Computed values

Sr3PdAs2 (Pnma), interstitial Cl | the study of a defect (r²SCAN+rVV10, against HSE06's band edges) | defect's formation energy in mid-gap, under the growth that favours it 1.87 eV | interstitial's formation energy in mid-gap, from its element -2.46 eV
Ga4TiO8 (C2/m), interstitial Be | the study of a defect (r²SCAN, against HSE06's band edges, with one trapped carrier's self-interaction removed) | defect's formation energy in mid-gap, under the growth that favours it -1.14 eV | interstitial's formation energy in mid-gap, from its element -3.73 eV
ordered Ga0.5Al0.5As0.5P0.5 (R3m), Au_{Al} | the study of a defect (r²SCAN, against HSE06's band edges) | defect's formation energy in mid-gap, under the growth that favours it 1.53 eV
In2AlN3 (Cmc21), Co on Al's site | the study of a defect (r²SCAN, against HSE06's band edges) | defect's formation energy in mid-gap, under the growth that favours it 1.52 eV
zircon-type scandium vanadate (I41/amd), Ru_{V} | the study of a defect (r²SCAN, against HSE06's band edges) | defect's formation energy in mid-gap, under the growth that favours it 1.70 eV
Ca3SbBO3 (P63/mmc), Ag_{i} | the study of a defect (r²SCAN, against HSE06's band edges) | defect's formation energy in mid-gap, under the growth that favours it 1.88 eV | interstitial's formation energy in mid-gap, from its element 1.88 eV
3R-molybdenum diselenide, O_{Se} | the study of a defect (r²SCAN+rVV10, against HSE06's band edges) | defect's formation energy in mid-gap, under the growth that favours it 0.67 eV | defect's formation energy in mid-gap on its cheapest site, under the growth that favours it 0.67 eV
ordered CuIn0.5Al0.5Te2 (I-4), Fe_{Al} | the study of a defect (r²SCAN+rVV10, against HSE06's band edges) | defect's formation energy in mid-gap, under the growth that favours it 0.28 eV